We ran DFT-HSE06 on La4GeTeS2Br2 (space group R3m) and found that its calculated min. direct gap is 0.99 eV.
When Cs2HgCl4 (space group I4/mmm) is calculated with r2SCAN+rVV10, the calculated bandgap energy is 1.8 eV.